First-principles data

Formula	Space group	Case	Functional	Remark	Electron effective mass [m0]	expt.
KTaO3	Pm-3m	-2.4% biaxial strain in the (001) plane	WC	-	0.38	unstrained KTaO3 (perovskite, Pm-3m): electron mass = 0.8 m_e (density-of-states, Seebeck coefficient)
AlBaGeH	P3m1	-	BLYP	-	0.35	-
K2PtCl6-type ZrRb2Cl6	-	using the Rb2TiCl6 cell parameters	DFT (PBEsol)	doubtful	1.44	-
zinc-blende CdS	F-43m	(001) in-plane biaxial strain of -1.2%	DFT (PBE)	-	0.12	unstrained CdS (P63mc): electron mass = 0.2 m_e (300 K)
NbAlO4	C2/c	-	DFT (PBE)	doubtful	3.72	-
α-BeSO4	-	(001) in-plane biaxial strain of +2.4%	DFT (PBEsol)	-	0.62	-
HfSiC2	P3m1	-	r2SCAN meta-GGA	-	0.32	-
zinc-blende AlP	-	under uniaxial strain of -2% in the [001] direction	DFT (PBE)	doubtful: the result may have an error that comes from the set-up or the analysis	0.35	-
SnCs2Br4Cl2	I4/mmm	-	DFT-LDA	-	0.42	-
rock-salt CaS	Fm-3m	at 3 GPa	PW91	-	0.40	-
GaAl2N3	P-3m1	-	DFT-LDA	-	0.35	-
cubic Li3Sb	-	ε_biax = +1.6% in the (001) plane, all other strains zero	DFT-LDA	-	0.38	-